Simulation summary

Crystal	System	Theory	Isotropic ¹³C hyperfine coupling constant [MHz]	¹³C anisotropic hyperfine parameter b (A∥ = a + 2b) [MHz]	Atomic spin population (Voronoi partitioning) [electrons]
cubic diamond (C)	Mg–Sn complex (MgC–SnC), charge +1, spin 1/2, about Cs symmetry, nucleus: C with 3 C at 1.49 to 1.61 Å, 1 Mg at 1.85 Å and 1 Sn at 2.31 Å, 3.09 Å from the atom with the most spin	PBEsol on HSE06 geometries	-3.42	0.04	0.002